First-principles data

crystal & symmetry & functional & volume [Å³/atom] \\
\hline
Pt$_{3}$Fe$_{5}$ & No. 229 & EAM (force field) & 11.9 \\
TiTaWN3 & Pm & MACE-MPA-0 (machine-learned potential) & 10.2 \\